DFT results

crystal  space group  case  method  mean initial-state estimate of the Si 2p3/2 binding energy [eV]  range of the initial-state estimates of Si 2p3/2 over the sites [eV]
PtSiS  Pca2₁  element: Si  r²SCAN, initial state alone  98.94  0.00